DFT results

formula; case; functional; remark; result
CH₂CH₂OH···Si(OH)(OSiH₃)₃ product complex formed from CH₃CH₂OH and Si(O)(OSiH₃)₃ in the gas phase; "doublet; second reactant: a molecular model of a non-bridging oxygen, which is an Si-O radical; surface modeled: silica"; ωB97X-D3(BJ); -; "entropy at 298 K and 1 bar relative to the separated reactants -177.2 J/(mol K); total Hirshfeld charge on the first reactant's atoms 0.29 e; net spin population on the first reactant's atoms 0.97"
product-complex minimum on the gas-phase potential energy surface for the protolysis Rh(CH₂CHCH₂)₃ + H₂O₂ → Rh(CH₂CHCH₂)₂(OOH) + CH₃CHCH₂; singlet spin state; ωB97X-D3(BJ); -; "entropy at 298 K and 1 bar relative to the separated reactants -152.4 J/(mol K); total Hirshfeld charge on the first reactant's atoms 0.30 e"
post-abstraction complex for RhCl₃ + SiH₃ → RhCl₂ + SiH₃Cl (gas phase); doublet state; ωB97X-D3(BJ); a ground state's spin is unsure; entropy at 298 K and 1 bar relative to the separated reactants -152.6 J/(mol K)
W(CO)₅···NH₃ precursor complex on the gas-phase oxidative-addition pathway to WH(NH₂)(CO)₅; singlet spin state; ωB97X-D3(BJ); -; "entropy at 298 K and 1 bar relative to the separated reactants -137.0 J/(mol K); total Hirshfeld charge on the first reactant's atoms -0.27 e"
reactant complex (RC) for the abstraction TiBr₄(g) + SiCl₃(g) → TiBr₃(g) + SiBrCl₃(g); doublet state; ωB97X-D3(BJ); -; "entropy at 298 K and 1 bar relative to the separated reactants -171.4 J/(mol K); Ti-Si distance (additional bond between the two reactants) 2.82 Å; Ti-Si Mayer bond order (additional bond between the two reactants) 0.39; total Hirshfeld charge on the first reactant's atoms -0.01 e; net spin population on the first reactant's atoms 0.50"
the reactant complex of the gas-phase reaction Ru(tmm)(CO)2 + Si(OH)(NH2)3 → RuH(OSi(NH2)3)(tmm)(CO)2; "singlet; second reactant: a molecular model of a silanol on nitride; surface modeled: silicon nitride; tmm: trimethylenemethane"; ωB97X-D3(BJ); -; "entropy at 298 K and 1 bar relative to the separated reactants -197.5 J/(mol K); Ru-N distance (additional bond between the two reactants) 2.23 Å; Ru-N Mayer bond order (additional bond between the two reactants) 0.38; total Hirshfeld charge on the first reactant's atoms -0.14 e"
the reactant complex of the gas-phase abstraction TiBr4 + SiH3 → TiBr3 + SiH3Br; doublet; ωB97X-D3(BJ); -; "entropy at 298 K and 1 bar relative to the separated reactants -97.0 J/(mol K); total Hirshfeld charge on the first reactant's atoms 0.04 e; net spin population on the first reactant's atoms 0.03"
the reactant complex of the gas-phase reaction MoO2Br2 + cyclo[OSiH2OSiH2] → MoO2(OSiH2OSiH2Br)Br; "singlet; second reactant: a molecular model of a siloxane ring of two Si; surface modeled: silica"; ωB97X-D3(BJ); -; "entropy at 298 K and 1 bar relative to the separated reactants -161.8 J/(mol K); Br-Si distance (additional bond between the two reactants) 3.04 Å; Br-Si Mayer bond order (additional bond between the two reactants) 0.15; total Hirshfeld charge on the first reactant's atoms -0.02 e"
entrance-channel complex of the gas-phase WOCl₄ + AlH₃ → WH(O)Cl₃ + AlH₂Cl exchange reaction; singlet spin state; ωB97X-D3(BJ); -; "entropy at 298 K and 1 bar relative to the separated reactants -150.1 J/(mol K); W-Al distance (additional bond between the two reactants) 2.81 Å; W-Al Mayer bond order (additional bond between the two reactants) 0.24; O-Al distance (additional bond between the two reactants) 1.85 Å; O-Al Mayer bond order (additional bond between the two reactants) 0.64; total Hirshfeld charge on the first reactant's atoms -0.05 e"
intermediate in the gas-phase exchange of ligands between HfCl₄ and AlH₃ to give HfHCl₃ and AlH₂Cl; singlet, with both the reactant and the product bonds; ωB97X-D3(BJ); -; "entropy at 298 K and 1 bar relative to the separated reactants -143.2 J/(mol K); Hf-Al distance (additional bond between the two reactants) 2.74 Å; Hf-Al Mayer bond order (additional bond between the two reactants) 0.39; Hf-H distance (additional bond between the two reactants) 2.11 Å; Hf-H Mayer bond order (additional bond between the two reactants) 0.34; total Hirshfeld charge on the first reactant's atoms -0.10 e"
the reactant complex of the gas-phase ligand exchange Rh(acac)(cod) + Al(CH3)3 → Rh(CH3)(cod) + Al(acac)(CH3)2; "singlet; acac: acetylacetonate, cod: 1,5-cyclooctadiene"; ωB97X-D3(BJ); -; "entropy at 298 K and 1 bar relative to the separated reactants -184.7 J/(mol K); total Hirshfeld charge on the first reactant's atoms 0.34 e"
reactant complex of the gas-phase reaction HfCpCl3 + HOSiH2OSiH2OH → Hf(OSiH2OSiH2OH)CpCl2 + HCl; "singlet; second reactant: a molecular model of a pair of neighbouring silanols; surface modeled: silica"; ωB97X-D3(BJ); -; "entropy at 298 K and 1 bar relative to the separated reactants -234.1 J/(mol K); Hf-O distance (additional bond between the two reactants) 2.34 Å; Hf-O Mayer bond order (additional bond between the two reactants) 0.34; total Hirshfeld charge on the first reactant's atoms -0.21 e"
reactant complex of the gas-phase abstraction Ni(dmap)2 + H → Ni(CH3N(CH3)CH2CH(CH2)O)(dmap) + H2; "doublet; dmap: 1-dimethylamino-2-propoxide"; ωB97X-D3(BJ); -; "entropy at 298 K and 1 bar relative to the separated reactants -90.9 J/(mol K); Ni-H distance (additional bond between the two reactants) 1.44 Å; Ni-H Mayer bond order (additional bond between the two reactants) 0.91; total Hirshfeld charge on the first reactant's atoms 0.03 e; net spin population on the first reactant's atoms 0.96"
the reactant complex of the gas-phase reaction Ru(chd)(CO)2 + HOSiH2OSiH2OH → RuH(OSiH2OSiH2OH)(chd)(CO)2; "singlet; second reactant: a molecular model of a pair of neighbouring silanols; surface modeled: silica; chd: 1,3-cyclohexadiene"; ωB97X-D3(BJ); -; "entropy at 298 K and 1 bar relative to the separated reactants -202.9 J/(mol K); Ru-Si distance (additional bond between the two reactants) 2.38 Å; Ru-Si Mayer bond order (additional bond between the two reactants) 0.73; Ru-H distance (additional bond between the two reactants) 1.64 Å; Ru-H Mayer bond order (additional bond between the two reactants) 0.57; total Hirshfeld charge on the first reactant's atoms 0.20 e"
entrance-channel complex of the gas-phase NbF₅ + AlH(CH₃)₂ → NbHF₄ + Al(CH₃)₂F exchange reaction; singlet spin state; ωB97X-D3(BJ); -; "entropy at 298 K and 1 bar relative to the separated reactants -177.2 J/(mol K); Nb-C distance (additional bond between the two reactants) 2.34 Å; Nb-C Mayer bond order (additional bond between the two reactants) 0.74; total Hirshfeld charge on the first reactant's atoms -0.05 e"
the reactant complex of the gas-phase ligand exchange Ta(CH3)3Cl2 + BH3 → TaH(CH3)2Cl2 + BH2CH3; singlet; ωB97X-D3(BJ); -; "entropy at 298 K and 1 bar relative to the separated reactants -159.0 J/(mol K); Ta-B distance (additional bond between the two reactants) 2.77 Å; Ta-B Mayer bond order (additional bond between the two reactants) 0.17; Cl-B distance (additional bond between the two reactants) 1.93 Å; Cl-B Mayer bond order (additional bond between the two reactants) 0.72; total Hirshfeld charge on the first reactant's atoms 0.20 e"